1. ScAuZnAl (space group F-43m), (110) surface, 6.8 Å film: PET-MAD-S 1.6 (machine-learned potential) surface energy 1.09 J/m2